Simulation summary

Compound	Symmetry	System	Functional	Result	experimental value
La2In3Sn3	Pmmm	-	r²SCAN	bulk elastic modulus 57 GPa	-
intermetallic ZrInSn (021) surface	#63	-	r²SCAN	surface energy γ 1.16 J m-2	-
nickel oxide (Ni₆O₇)	#2	(104) surface plane	r²SCAN	adsorption energy of H₂O calculated with the r²SCAN functional -0.75 eV; adsorption energy of NH₃ calculated with the r²SCAN functional -1.04 eV; E_ads(H₂O) − E_ads(NH₃) (r2SCAN) 0.285 eV	-
Li2CdGeS4	Pmn21	-	the Bethe-Salpeter equation (on r2SCAN's bands)	BSE binding energy of the lowest singlet exciton 0.214 eV; first bright exciton energy above S1 0.000 meV; energy of the first non-dark singlet exciton relative to the lowest singlet 0.000 meV; total oscillator strength per unit volume of the lowest-energy bright exciton 0.66 per nm³; lowest bright exciton oscillator strength for optimally polarised light 2.0 per nm³	-
yttrium hafnium nitride (Y₄HfN₅)	#166	-	r²SCAN	calculated energy band gap 0.00 eV	-
erbium tantalum carbide (ErTa₃C₄)	#65	-	r²SCAN	modulus of elasticity in shear 210 GPa; modulus of elasticity 506 GPa	-
barium manganese oxide (Ba₂MnO₄)	#139	-	r2SCAN+U	magnetization M 0.00 μB/atom	-
zinc manganese indium telluride (Zn₄MnIn₂Te₈)	#119	-	r2SCAN+rVV10	bulk elastic modulus 40 GPa	-
Ga15AlTe8Se32	I-4	-	HSEsol	magnetization M 0.00 μB/atom	-
potassium hafnium fluoride (K₂HfF₆)	#225	-	G0W0 from r2SCAN, before the exciton	calculated G0W0 band gap without excitonic effects 11.71 eV	-
orthorhombic dibismuth triselenide	-	-	r2SCAN+D4	calculated energy band gap 1.29 eV	Bi2Se3 (phase not stated): band gap 0.3 eV (direct)
barium iridium oxide (Ba₂IrO₅)	#62	-	r²SCAN	energy cost of O₂ loss 3.08 eV per molecule; first-stage gravimetric O₂ release capacity 2.1 %	-